DFT (PBEsol) predicts that a gold substitutional on nickel (site 2 of 2) in Ni6InSn (P-6m2, hexagonal) (1 of 18 replaced) has a near-Fermi-level density of states (DOS, window half-width ≈ 0.4 eV) of 0.974 states/eV per atom.